{"compound": "Eu2H3F", "space_group": "P-3m1", "method": "WC", "magnetic moment [μ_B/atom]": 2.33}